Calculated properties

* TmTe5 in Cmcm, no. 63: r²SCAN, with independent particles film extinction coefficient at 365 nm 1.65, film RI at 365 nm 2.17
* MgPt2 in Fd-3m: r²SCAN, with independent particles film extinction coefficient at 365 nm 2.58, film RI at 365 nm 1.54